{"compound": "CuZr₆As₂", "system": "film, in (101̄0) orientation,, about 13 Å thick (on the ordered crystal's own axes), with Nb for the outermost Zr", "method": "r²SCAN", "electronic DOS in a window of about ±0.2 eV centered on the Fermi energy [states/eV per atom]": 0.717, "spin polarization around the Fermi energy [%]": 1.18, "largest local spin magnetic moment μ_spin [Bohr magnetons]": 1.045}
{"compound": "TaZr₄S₁₀", "space_group": "No. 12", "system": "2D form, 1 layer", "method": "rVV10", "formation energy from the elements [eV atom⁻¹]": -1.48}
{"compound": "AgPt₂", "space_group": "No. 11", "system": "(001) surface plane, 8.3 Å film", "method": "r²SCAN", "surface energy σ [J/m²]": 1.54}
{"compound": "Mn₂VSe₃", "space_group": "No. 6", "system": "Cr replacing Mn (Cr_Mn) (8-fold site), 1 in 8", "method": "vdW-DF2", "remark": "doubtful: the moment doesn't fit the electron count, so bands are partly filled on this k-mesh", "total magnetization of the cell [Bohr magnetons]": 0.598, "largest local spin magnetic moment μ_spin [Bohr magnetons]": 3.450}
{"compound": "Sn₄CuAuPd₂", "space_group": "No. 164", "system": "(101̄0) surface plane, 10.7 Å film", "method": "PBEsol", "surface energy σ [J/m²]": 0.97}
{"compound": "AuNiSb", "space_group": "F-43m", "system": "(110) surface, 8.5 Å film", "method": "HISS+SOC", "electronic DOS in a window of about ±0.2 eV centered on the Fermi energy [states/eV per atom]": 0.362}
{"compound": "SnLa₅Ge₂", "space_group": "No. 69", "system": "neutral La vacancy (V_La) (8-fold site), 32-atom cell", "method": "r²SCAN", "average nearest-neighbor outward relaxation at the defect site [angstrom]": -0.047, "displacement d_max of the most displaced host atom [angstrom]": 0.595}
{"compound": "Hg₂V₆N", "space_group": "No. 123", "method": "r²SCAN", "lattice parameter a [angstrom]": 4.092, "length of lattice vector c [angstrom]": 7.300, "ρ [g cm⁻³]": 9.793, "⟨dNN⟩ [angstrom]": 2.323, "mean interatomic distance between mercury and its 12 nearest neighbouring atoms [angstrom]": 2.795}
{"compound": "Sc2S3", "space_group": "Fddd", "system": "Pt substituting for Sc (site 1 of 2), 1 in 16", "method": "TASK", "total magnetization of the cell [Bohr magnetons]": 1, "largest local spin magnetic moment μ_spin [Bohr magnetons]": 0.450}
{"compound": "SnBa₂Ge", "space_group": "No. 38", "system": "(010) surface plane, 10.3 Å film", "method": "MACE-MPA-0 (machine-learned potential)", "surface energy σ [J/m²]": 0.58}
{"compound": "Zn₈Ag₄La", "space_group": "No. 12", "system": "neutral Zn self-interstitial (Znᵢ), 26-atom cell", "method": "vdW-DF", "electronic DOS in a window of about ±0.4 eV centered on the Fermi energy [states/eV per atom]": 0.359}
{"compound": "Zn₃Cd₄S₆Se", "space_group": "No. 160", "system": "neutral Cd self-interstitial (Cdᵢ), 42-atom cell, from the pure elements", "method": "HSE06", "E_form [eV]": 2.60}